First-principles data

Q: What does PBEsol give for LaNi4Al3 (R-3m)?
A: The formation energy from the elements is -0.55 eV atom⁻¹.

Task: estimate the MACE-MPA-0 (machine-learned potential) result for Ba4Pd (Fdd2).
Answer: volume per atom 54.6 A^3/atom

Q: What does PBEsol give for PZT 50/50 (Pmm2) (-0.75% isotropic strain within the (001) plane) (remark: doubtful)?
A: The largest Zr–ligand distance in the first coordination shell is 2.354 Å.

Q: What does r2SCAN+D3(BJ) give for MgSn5O6 (P4mm) (+2% isotropic strain within the (001) plane)?
A: The harmonic average of the effective mass of holes over crystal directions is 1.506 m_0, the strain energy is 7.546 meV atom⁻¹ and the ⟨σ_∥⟩ (tension positive) is 3.566 GPa.